compound & symmetry & case & method & change in net spin moment caused by a single vacancy [μB] \\
\hline
Y2CaTe3 & No. 164 & neutral point defect V_Te & r2SCAN+rVV10 & 0.00 \\